Calculated properties

Task: estimate the PBEsol on r2SCAN+rVV10 geometries result for an unsupported (111) nanosheet comprising 5 cationic layers of orthorhombic Pca21-Hf₀.₅Zr₀.₅O₂ (polarization along c, alternating Hf and Zr planes, 4 O replaced by NH per 45 Å² cell on each surface) (remark: not checked against measurements; includes the effect of the field from its faces' net charge).
Answer: surface excess energy per unit area, averaged over the top and bottom surfaces and referenced to the crystal and free NH₃ and H₂O at 0 K 2.842 J/m², ΔE vs. bulk m-phase (P21/c) and free NH₃ and H₂O at 0 K 860.3 meV per cation and substitution energy relative to the clean slab, per O replaced by NH, with NH₃ as reactant and H₂O as by-product (negative if exothermic) 1.056 eV

Task: estimate the HSE06 on r2SCAN+rVV10 geometries result for an unsupported (101) nanosheet comprising 8 cationic layers of orthorhombic Pca21-ZrO₂ (c as the polar axis, biaxial strain of -3%, no adsorbates, positive and negative faces defined by the unrelaxed slab's polarization) (remark: not checked against measurements; the film left that phase as it relaxed, and what it became depends on the search).
Answer: (E_slab − N·E_bulk)/(2A), with E_bulk at the same strain as the slab 1.564 J/m², energy relative to the unstrained bulk monoclinic (P21/c) phase 560.6 meV per cation and vacuum level step across the film (positive-polarization side minus negative-polarization side) 0.00 eV

Task: estimate the r2SCAN+rVV10 result for a free-standing (-101) film of 3 cation layers cut from monoclinic (P21/c) HfO2 (bare) (remark: not checked against measurements; the film left that phase as it relaxed, and what it became depends on the search).
Answer: surface excess energy per unit area relative to the parent crystal, averaged over both sides 1.655 J/m², E − E(bulk monoclinic P21/c) 1194.2 meV per cation and absolute difference in E_vac between the top and bottom surfaces 0.00 eV